Experiment gives Zr3Si2 (P4/mbm) a formation enthalpy of -385 kJ/mol (298 K). According to r²SCAN, Zr3Si2 in P4/mbm, no. 127 has a formation energy from the elements of -0.93 eV per atom.
At the r²SCAN level, Sc3MgRh4 in Im-3m, no. 229 shows a density of 7.39 g/cm3, an E_compound − E_competing phases of 2 meV/atom, a cohesive energy of 5.42 eV per atom and a density of states at the Fermi energy of 0.30 per eV per atom.
At the Boltzmann equation in PET-MAD, on a structure that the potential relaxed and DFT didn't, with Cd's mass set to 65.4 level, Cd3ZnS4 in P-43m (temperature: 300, mass of: Cd, mass: 65.4) shows an average κ_L at 300 K (MLIP, BTE, one element's mass modified) of 13.67 W m⁻¹ K⁻¹, a phonon thermal conductivity κ_ph in the best heat-conducting direction at 300 K with the mass of one atomic species altered (Boltzmann transport, machine learning interatomic potential) of 13.67 W m⁻¹ K⁻¹, a lowest directional κ_L at 300 K from the phonon Boltzmann transport equation using a machine-learning interatomic potential, with one element's mass modified of 13.67 W m⁻¹ K⁻¹, a κ_lat anisotropy (max/min) at 300 K from the phonon BTE using an ML potential, with mass substitution on one element of 1.00, an average κ_L at 300 K without isotope scattering (MLIP, BTE, one element's mass altered) of 14.14 W m⁻¹ K⁻¹ and an average fractional linewidth Γ/ω at T = 300 K from the ML-potential phonon BTE with a fictitious mass for one atomic species of 1.82 %.
According to r²SCAN+rVV10, HgHS in P21/c, no. 14 has a formation energy from the elements of 0.12 eV per atom.
At the phonons alone in r²SCAN, at 300 K level, Zr2BC in Cmcm, no. 63 shows a 300 K mean free path of conduction electrons of 6.7 nm and a ρ_ph(300 K) of 27.33 μΩ cm.
At the HSE06 level, scandium monosilicate in P-1, no. 2 shows a calculated band gap of 5.92 eV.
At the r²SCAN, of the electrons alone, at long wavelengths level, La2GaAlO6 in R-3 shows a refractive index anisotropy (Δn) of 0.034 and a refr. index of 2.117.
According to HSE06 with independent particles, SrMnPF in P4/nmm has an electronic dielectric constant ε_∞ (HSE06, IPA) of 6.09 and an α at 193 nm based on the HSE06 electronic structure of 85.96 per μm.